Within GW (G0W0@PBE), Mg2ZnO3 (P-3m1) is found to have a calculated smallest valence-to-conduction band gap at the same k-point of 5.144 eV. SbB3N4 (Pmm2, No. 25) was studied in PBE+rVV10L, where its near-Fermi-level density of states (DOS, window half-width ≈ 0.2 eV) equals 0.240 states/eV per atom.